{"compound": "AsSeS5", "space_group": "P1, no. 1", "method": "HSE06", "calculated smallest direct gap [eV]": 2.90, "calculated SOC-corrected band gap [eV]": 2.83}